RPBE//r²SCAN+rVV10 gives the reaction O-SiH2(NEt2)* + NH2 → O-SiH(NEt2)* + NH3 (hydrogen abstraction by a radical; following O-H* + SiH2(NEt2)2 → O-SiH2(NEt2)* + HNEt2; the grafted Si is bonded to one O of the surface) on low-cristobalite SiO2(101) carrying 4.9 single (Q³) SiOH groups per 100 Å² (1.63 nm² supercell) (remark: not checked against measurements; depends by tenths of an eV on whether the radical is hydrogen-bonded; depends on whether the radical takes a hydrogen bond) an energy barrier relative to the adsorbed reactants of 0.03 eV, a ΔETS (vs. separated reactants) of -0.08 eV, a reverse energy barrier from the product state before desorption of 0.99 eV and an overall barrier for reaction and desorption, taken as the largest uphill energy difference from any earlier to any later state of 0.21 eV. PBE0-D3(BJ) on r²SCAN+rVV10 geometries predicts that the reaction Ta-O + NH3 → Ta-NH2 + H-O of one molecule with one Ta-O bond in amorphous Ta2O5 (at one 2.04 Å bond picked for a low transition state, with the attacked Ta bonded to 6 O, and the leaving O to 2 Ta at an angle of 110° to the bond) (remark: barely checked against measurements; a learned potential made the glass; other bonds change too; probably about 0.2 eV too low, to judge by coupled cluster on molecules; the search is unsure in glasses with a metal; includes the molecule's move from another atom, where it may react more easily; the attacked bond doesn't fully break) has an ETS − E(lowest state of the molecule beside the bond) of 0.55 eV. HSE06-D3(BJ)//r²SCAN+rVV10 predicts that the reaction C6H4N3* + H* → benzotriazole at a full inhibitor layer of benzotriazole (bound by benzotriazole + OH* → C6H4N3* + H2O; 3.6 per nm²) on amorphous Al2O3 with 7.2 OH per nm² (1.11 nm² cell) (remark: r2SCAN+rVV10 missed its lab check on layers' densities and losses; one patch of a glass that a learned potential made; other bonds change too; the slab has a lower form) has an Ea of 0.07 eV, a largest barrier from any local minimum along the path of 0.13 eV, a reaction energy to the adsorbed products of -0.17 eV, an overall reaction energy to the desorbed, non-interacting products of 1.50 eV and an energy of desorption of the volatile product of 1.66 eV. HSE06-D3(BJ)//r²SCAN+rVV10 gives the etch step (*Si)GeI3 + HF(g) → *SiH + GeI3F(g) (HF breaking the last Ge-Si back bond) on Si(111), with one H on each top Si atom (1.15 nm² cell) (remark: r2SCAN+rVV10 missed its lab check on barriers) an activation barrier relative to the adsorbed state of 2.62 eV, a ΔETS (relative to the separated reactants) of 2.39 eV and a transition-state energy relative to the adsorbed products of 2.15 eV. HSE06-D3(BJ)//r²SCAN+rVV10 predicts that the reaction O-Zr(NMe2)3* + H2O → O-Zr(NMe2)2(OH)* + HNMe2 (co-reactant's ligand exchange; following O-H* + Zr(NMe2)4 → O-Zr(NMe2)3* + HNMe2; the grafted Zr is bonded to one O and one OH of the surface) on amorphous InGaZnO4 with 6.9 OH groups per square nanometer (1.16 nm² surface cell) (remark: r2SCAN+rVV10 missed its lab check on barriers; a higher saddle may lie on the way; a lower path may exist; one patch of a glass that a learned potential made) has an activation barrier relative to the adsorbed state of 0.84 eV, an energy of the transition state above the separated reactants of -0.23 eV and an energy barrier of the reverse surface reaction, from adsorbed products of 1.07 eV. r²SCAN+rVV10 gives the reaction ZnEt2 → ZnEt* + Et* (dissociative adsorption) on 0.25 ML O(hcp)/Ru(0001) in the (2×2) phase (1.01 nm² surface cell) (remark: this method missed its lab check on barriers; no saddle was found; the barrier from the intact adsorbed state is unknown) an energy barrier measured from the start of the path of 0.00 eV. RPBE//r²SCAN+rVV10 predicts that the reaction SiH3CH3(g) → SiH2CH3* + H* (dissociative adsorption) at the two atoms of one dimer (bare Ge and bare Ge) on 2×1-reconstructed Ge(001), otherwise H-terminated (2.56 nm² surface cell) (remark: r2SCAN+rVV10 missed its lab check on barriers) has an activation barrier relative to the adsorbed state of 0.57 eV, an energy of the transition state above the separated reactants of 0.74 eV, an energy barrier of the reverse step of 1.68 eV and an overall energy barrier (largest rise from any state to a later one) of 0.74 eV. optB88-vdW//r²SCAN+rVV10 predicts that the reaction N-H* + MoCp2H2 → N-MoH(C5H5)2* + H2 (MoCp2H2 = bis(cyclopentadienyl)dihydridomolybdenum) on amorphous Si3N4 with 4.3 NH2 and 4.3 NH per nm² (1.16 nm² cell) (remark: r2SCAN+rVV10 missed its lab check on barriers; its edge-sharing tetrahedra may be unusually reactive; one patch of a glass that a learned potential made; the slab has a lower form) has an activation energy from the adsorbed state of 2.54 eV and a saddle-point energy relative to the isolated reactants of 1.58 eV. RPBE//r²SCAN+rVV10 gives the reaction O-H* + Si(nPr)(OMe)3 → O-Si(nPr)(OMe)2* + MeOH (Si(nPr)(OMe)3 = trimethoxy(propyl)silane) on H/O/TiN(111) with a full O layer on the next-layer N sites and an H:O ratio of 1:3, H sitting on O (0.93 nm² supercell) (remark: r2SCAN+rVV10 missed its lab check on barriers; includes a surface proton's move) an activation energy from the adsorbed state of 1.69 eV. r²SCAN+rVV10 gives the reaction SiCl2(g) → SiCl2* (addition to dangling bonds; the Si atom bridges the two sites) at an atom of a step's edge and a top atom bonded to it (bare C and bare Si) on otherwise H-covered 4H-SiC(0001) with bilayer steps (2.62 nm² cell) (remark: this method missed its lab check on barriers; no saddle was found) an energy barrier measured from the start of the path of 0.00 eV. HSE06-D3(BJ)//r²SCAN+rVV10 gives the reaction SiH2Cl2(g) → SiHCl2* + H* (dissociative adsorption) at the two atoms of one dimer (bare Si and bare Si) on (2×1) structure of the clean Si0.75Ge0.25(001) surface (2.41 nm² surface cell) (remark: r2SCAN+rVV10 missed its lab check on barriers; one random arrangement of the alloy) an activation barrier relative to the adsorbed state of 0.24 eV, an energy of the transition state above the separated reactants of -0.37 eV, an energy barrier of the reverse step of 2.09 eV and an overall energy barrier (largest rise from any state to a later one) of 0.24 eV. rev-vdW-DF2//r²SCAN+rVV10 predicts that the etch step *RhCl2 + *Cl → RhCl3(g) (the Rh is an adatom, and takes Cl from the terrace) on Rh(111) with a terrace Cl coverage of 1.0 nm⁻² (0.99 nm² surface cell) (remark: not checked against measurements; a higher saddle may lie on the way; its electronic state is in doubt; r2SCAN+rVV10's magnetism here may be an artefact) has an Ea of 0.37 eV and a transition-state energy relative to the adsorbed products of 0.06 eV. optB88-vdW//r²SCAN+rVV10 gives the reaction C4H9S* + H2 → BuSH + H* at a full inhibitor layer of butanethiol (bound by BuSH + OH* → C4H9S* + H2O; 3.3 per nm²) on amorphous HfO2 surface bearing 6.7 OH groups per nm² (1.19 nm² supercell) (remark: r2SCAN+rVV10 missed its lab check on layers' densities and losses; one patch of a glass that a learned potential made) an activation energy from the adsorbed state of 1.89 eV, a saddle-point energy relative to the isolated reactants of 1.84 eV, a ΔEr for forming the adsorbed products from the non-interacting reactants of 1.67 eV, an overall energy change of reaction from isolated reactants to isolated products of 2.38 eV and an energy of desorption of the volatile product of 0.71 eV. HSE06-D3(BJ)//r²SCAN+rVV10 predicts that the etch step (*Ge)2(*GeH)Si(OH) + HF(g) + H2O(g) → (*Ge)2(*GeH)SiF + H2O(g) + H2O(g) (HF replacing OH, with H2O as the proton's relay) on Si0.5Ge0.5(100) with Si–OH and Ge–H on every dimer, alternating between the two sides of the row (Si site, starting coordination 1 O (1.66 Å) + 3 Ge (2.39, 2.39, 2.46 Å), rupture of the 1.66 Å bond, lateral cell area 1.22 nm²) (remark: r2SCAN+rVV10 missed its lab check on barriers; one random arrangement of the alloy; the saddle covers only part of the step) has an activation barrier relative to the adsorbed reactants of 0.67 eV, a ΔETS vs. isolated reactants of -0.52 eV, a backward activation energy Ea,b (adsorbed products as reference) of 0.55 eV and an overall reaction barrier, taken as the greatest climb from any state to a later one on the energy profile including desorption of 0.86 eV. RPBE//r²SCAN+rVV10 gives the reaction Cl* + H* → HCl(g) (recombinative desorption) at neighbouring atoms of two dimers in one row (Ge-Cl and Ge-H) on pseudomorphic Ge0.875Sn0.125(001)-2×1 on the Ge lattice (−1.9% strain), with co-adsorbed H on sites surrounding the reaction site (2.56 nm² surface cell) (remark: r2SCAN+rVV10 missed its lab check on barriers; one random arrangement of the alloy; the saddle may be that of another motion) an Ea of 1.57 eV, an energy barrier of the reverse surface reaction, from adsorbed products of -0.14 eV and an energetic span of the reaction path, desorption included (largest rise from any state to a later one) of 1.72 eV. r²SCAN+rVV10 predicts that the etch step HCl(g) → Cl (on 1 Zr) + H (on 1 N) (HCl splitting its H-Cl bond, starting over Zr and N) on bare ZrN(100) (1.36 nm² cell) (remark: not checked against measurements; no saddle was found) has an energy barrier from the start of the reaction path of 0.00 eV.